At the r2SCAN+rVV10 level, the reaction O-H* + HfCpCl3 → O-HfCl3* + CpH (HfCpCl3 = trichloro(cyclopentadienyl)hafnium) at a full inhibitor layer of acetylacetone (enol) (bound by Hacac + OH* → C5H7O2* + H2O; 3.3 per nm²) on amorphous HfO2 with 6.7 OH per nm² (1.19 nm² cell) (remark: a surface atom is drawn up, over an unknown barrier; an unconfirmed saddle; one patch of a glass that a learned potential made) shows a reacting H-C distance at the transition state of 1.29 Å, a reacting Hf-O distance at the transition state of 1.94 Å, a reacting O-H distance at the transition state of 1.39 Å, a reacting Hf-C distance at the transition state (shortest of 5) of 2.65 Å and a reacting Hf-C distance at the transition state (longest of 5) of 3.49 Å.